Formula	Symmetry	Case	Method	Remark	Result
HfO2	Pca21	Ta on Hf's site, charge -2, spin 1/2, about C1 symmetry, nucleus: O with 1 Ta at 2.06 Å and 2 Hf at 2.12 to 2.13 Å, 2.06 Å from the atom with the most spin	HSE06 hybrid DFT	this charge is never the stable one; the electron may be partly the host's own	¹⁷O Fermi contact term -0.23 MHz; anisotropic ¹⁷O hyperfine coupling constant b (A∥ = a + 2b) -4.20 MHz; ¹⁷O quadrupolar coupling constant CQ 2.35 MHz; asymmetry parameter of the electric-field-gradient (EFG) tensor 0.43; spin density integrated over the atom's Voronoi cell 0.042 electrons; Np↑ − Np↓ in the atom's PAW sphere 0.011 electrons
monoclinic zirconia	-	Pd_{Zr}, charge +1, spin 1/2, about C1 symmetry, nucleus: O with 3 Zr at 2.03 to 2.18 Å, 2.99 Å from the atom with the most spin	PBEsol on HSE06 geometries	a lower, rearranged state exists	¹⁷O Fermi contact term -2.25 MHz; anisotropic ¹⁷O hyperfine coupling constant b (A∥ = a + 2b) -6.83 MHz; ¹⁷O quadrupolar coupling constant CQ -1.13 MHz; spin density integrated over the atom's Voronoi cell 0.043 electrons